Calculated properties

compound  symmetry  system  functional  dissociative adsorption barrier of gas-phase H2O (MLIP, on MLIP-relaxed structures) [eV]  ΔE‡(H2O* dissociation, MLIP//MLIP) [eV]
PtSbSn (100)  P213  -  PET-MAD (on structures that it relaxed, not DFT)  0.36  0.83
AuPt (0001)  R-3m  -  PET-MAD (on structures that it relaxed, not DFT)  0.61  0.94
TiP2  I4/mcm  (110) surface  PET-MAD (on structures that it relaxed, not DFT)  0.00  0.47
CoRuP  Pnma  (210) surface  PET-MAD (on structures that it relaxed, not DFT)  0.27  0.85
PtZnSn  F-43m  (111) surface  PET-MAD (on structures that it relaxed, not DFT)  0.42  0.88
RuRhP  Pnma  (210) surface  PET-MAD (on structures that it relaxed, not DFT)  0.00  0.69